DFT results

formula; space group; system; method; result; measured
O4PSc; P21/c, #14; -; r2SCAN+rVV10; computed lowest direct bandgap 3.794 eV; -
B2NP; I-42d, #122; -; DFT-LDA; computed lowest direct bandgap 2.323 eV; -
Ge3Li3Lu2Pt3Sc; Imm2, #44; -; HSE06 hybrid DFT; computed lowest direct bandgap 1.251 eV; -
Ba2CaO3; C2/c, #15; +3.6% shear strain between [001] and [010]; HSE06 hybrid DFT; computed lowest direct bandgap 4.530 eV; -
BGa3P4; P-4m2, #115; +0.75% biaxial strain in the (001) plane; QSGW; computed lowest direct bandgap 1.720 eV; -
Al2Se2Te; I41md, #109; -3% uniaxial strain along [100]; HSE06 hybrid DFT; computed lowest direct bandgap 3.295 eV; -
Ba4BiAsO8; Cmmm; +1.5% uniaxial strain along [100], other dimensions held; HSE06 hybrid DFT; "computed lowest direct bandgap 3.058 eV; strain energy per atom 1.896 meV atom⁻¹; σ_uniaxial (tensile > 0) 2.401 GPa"; -
CaLa2TiO6; R3; -; HSE06 hybrid DFT; computed lowest direct bandgap 5.276 eV; -
GaIn4P2As3; Imm2; +3% biaxial strain in the (001) plane; HSE06 hybrid DFT; "computed lowest direct bandgap 0.544 eV; strain energy per atom 13.05 meV atom⁻¹; half-trace of the in-plane stress tensor (compression negative) 2.580 GPa"; -
ClO6PtRb; P312, #149; +1% uniaxial strain along [0001]; HSE06 hybrid DFT; computed lowest direct bandgap 3.427 eV; -
Li2Na2P2Sr; R-3m, #166; -; HSE06 hybrid DFT; "computed lowest direct bandgap 1.898 eV; Voigt–Reuss–Hill shear modulus 30.52 GPa; Hill-averaged Young's modulus 72.19 GPa; elastic stiffness coefficient c11 89.99 GPa; elastic stiffness coefficient c12 19.02 GPa; elastic stiffness coefficient c13 16.76 GPa"; -
Lu4S3SeTe3; C2, #5; -; DD-r2SCANH; computed lowest direct bandgap 2.306 eV; -
Sc2Se3; Pnma, #62; +1.5% biaxial strain in the (001) plane; HSE06 hybrid DFT; "computed lowest direct bandgap 0.927 eV; strain energy per atom 4.139 meV atom⁻¹; half-trace of the in-plane stress tensor (compression negative) 2.047 GPa"; unstrained Sc2Se3 (Fddd): band gap = 2.13 eV
ordered Ga0.5Al0.5N; R3m, #160; +2% biaxial strain in the (0001) plane, other dimensions held; B3LYP; computed lowest direct bandgap 4.199 eV; -
InO3Sc; Imma, #74; on the lattice of YScO3; optB88-vdW; computed lowest direct bandgap 1.196 eV; -
Be2CdZn2S5; R3m; -; mBJ; computed lowest direct bandgap 3.292 eV; -